compound  space group  system  functional  computed E_gap [eV]  lab value
Ga₃Al₄P₆N  R3m, rhombohedral  -  HSE06  0.7  -
Mo₅Ge₃  I4/mcm, tetragonal  +1.5% strain applied along the [001] axis  PBEsol  0.0  unstrained Mo5Ge3 (I4/mcm): band gap = 0 eV (metallic, no gap)